Formula & Space group & Method & ΔH$_{f}$ [eV per atom] \\
\hline
Cd$_{3}$Bi$_{2}$S$_{2}$Cl$_{8}$ & C2/m & r2SCAN+D3(BJ) & -1.09 \\
PdNi$_{3}$Si$_{2}$ & P$\bar{3}$m1 & DFT (PBE) & -0.50 \\